## monoclinic SnIn$_2$Rh$_2$ (001) [P2$_1$/m]
PET-MAD, on structures that it relaxed and DFT didn't results
remark: on (001), next to Rh
CH$_4$ dissociation barrier starting from the gas-phase molecule, with energies and relaxed structures from a machine-learned interatomic potential: 1.19 eV
dissociation barrier of adsorbed CH$_4$ (MLIP, on MLIP-relaxed structures): 1.31 eV
transition-state energy E$_{TS}$ for dissociative adsorption of CH$_4$ (ML force field for both relaxation and energies): 1.19 eV
dissociative adsorption energy of CH$_4$ with fragments on neighboring sites, relaxed and evaluated with a machine-learned potential: 0.85 eV

## triclinic Ga$_3$Y$_{15}$TeS$_{11}$ (11-3) [P1]
DFT-r2SCAN results
r2SCAN E$_{ads}$(NH$_3$, molecular): -1.04 eV

## orthorhombic AlLi$_5$Cs$_6$As$_2$Te$_2$Se$_2$ [Ibam]
r2SCAN+rVV10 results
magnetization M: 0.0 μB per atom

## orthorhombic TiSc$_2$O$_5$ [Pnma]
DFT-HSE06 results
mean atomic volume: 11 A^3/atom

## VMo2Si [P42/mmc]
vdW-DF-cx results
calculated density: 8.10 g/cm³
formation energy with respect to competing phases: 29 meV/atom
electronic DOS g(E$_F$): 0.51 per eV per atom

## RbSr3N8 [P4/nmm]
r2SCAN+rVV10 results
rigidity modulus: 28 GPa
Young's modulus: 72 GPa

## tetragonal Mg$_2$SiSe$_4$ [I-4]
r2SCAN+rVV10 results
remark: no self-trapped carrier was found
hole self-trapping energy: 0.00 eV

## hexagonal Fe$_2$Sc$_2$I [P6$_3$/mmc]
DFT-r2SCAN results
magnetization M: 0.0 μB per atom